First-principles data

amorphous gallium zinc oxide with an atomic Ga:Zn ratio of 1:1, O atom (bonded to 2 Ga and 2 Zn at 1.85 to 2.32 Å), sample 8, generated by quenching, no defect introduced; r2SCAN meta-GGA (remark: such values missed their lab check; a learned potential made the glass); C_Q(¹⁷O): 4.67 MHz; quadrupolar asymmetry parameter η_Q: 0.58
amorphous indium zinc oxide with an atomic In:Zn ratio of 2:1, O atom (bonded to 3 In; 3.15 Å from the defect) at an O vacancy holding one H (charge -1; as H on metal; the missing O was bonded to 3 In; nearest metals In at 1.7 Å, In at 1.9 Å, In at 2.2 Å, In at 3.3 Å and In at 3.7 Å); LAK on r2SCAN geometries (remark: such values missed their lab check; a learned potential made the glass; it may ionize in a larger cell; metals trap two of the electrons, and in HSE06 such forms are almost never as stable as charge +1); C_Q(¹⁷O): 4.01 MHz
amorphous indium zinc oxide with an atomic In:Zn ratio of 1:3, O atom (bonded to 1 In and 3 Zn at 1.91 to 2.32 Å), sample 7, generated by quenching, no defect introduced; HSE06 on r2SCAN geometries (remark: such values missed their lab check; a learned potential made the glass); C_Q(¹⁷O): -3.70 MHz
amorphous gallium zinc oxide with an atomic Ga:Zn ratio of 2:1, O atom (bonded to 3 Ga and 1 Zn; to 2 Ga and 2 Zn without the defect; 3.82 Å from the defect) at an O vacancy (charge 0; the missing O was bonded to 2 Ga and 2 Zn; nearest metals Zn at 2.1 Å, Ga at 2.2 Å, Ga at 2.2 Å, Zn at 2.3 Å and Ga at 3.5 Å); HSE06 on r2SCAN geometries (remark: such values missed their lab check; a learned potential made the glass); C_Q(¹⁷O): -2.54 MHz